Simulation summary

We ran rev-vdW-DF2//r²SCAN+rVV10 on the reaction HF(g) → HF(surface, split or whole) on Si(111), with one H on each top Si atom, after adsorbing 0.9 HF per nm² (1.15 nm² cell) (remark: r2SCAN+rVV10 missed its lab check on metals; a rebuilt layer, which a real surface needn't reach) and found that its mean reaction energy between zero coverage and this coverage is -0.44 eV.

We ran r²SCAN+rVV10 on the reaction 1/2 S2(g) → S(surface) on S/Al(111) with 10.9 S atoms nm⁻² adsorbed on the originally clean surface (surface area of 0.83 nm² per cell) (remark: this method missed its lab check; a rebuilt layer, which a real surface needn't reach) and found that its mean reaction energy between zero coverage and this coverage is -2.58 eV and its mean energy of reaction for raising the coverage from 7.3 per nm² to this value is -2.59 eV.